Task: estimate the PBEsol result for Al3Se2 (space group R-3m).
Answer: V/N 19.4 Å³/atom

Task: estimate the PET-OMat-S (machine-learned potential) result for Zr3TaC2N2 (space group No. 166) (biaxially strained by +2% in the (0001) plane).
Answer: V/N 12.4 Å³/atom

Q: What does HSE06 give for Pd4AuCuSn2 (space group Pmmm) (-1.5% biaxial strain in the (001) plane)?
A: The DOS within ~0.2 eV of E_F is 0.426 states/eV per atom, the strain energy is 4.117 meV/atom and the average in-plane stress (σ_xx + σ_yy)/2 (tensile > 0) is -2.849 GPa.

Task: estimate the WC result for PtCu3Al (space group No. 44).
Answer: DOS within ~0.2 eV of E_F 0.308 states/eV per atom

Task: estimate the r2SCAN result for La2Pd3CuGa4 (space group No. 115) (uniaxially strained by -0.8% along [100]).
Answer: V/N 19.3 Å³/atom

Q: What does HSE06@PBE give for HfWO5 (space group C2/m) (+0.5% uniaxial strain along [001])?
A: The calculated band gap is 3.78 eV.

Task: estimate the MACE-MPA-0 (machine-learned potential) result for Bi2Sn3P6 (space group No. 160) (remark: without LO-TO splitting).
Answer: highest Γ-point phonon frequency 245 cm^-1

Task: estimate the BEEF-vdW result for MnPd3Cu4 (space group No. 71) (remark: doubtful: it includes the strain energy of another functional's geometry).
Answer: ΔH_f -0.15 eV atom⁻¹